First-principles data

When Ga6AlAs7 in I-4m2 is calculated with DFT-r2SCAN (remark: without LO-TO splitting), the highest-frequency Γ mode without LO–TO splitting is 388 cm^-1.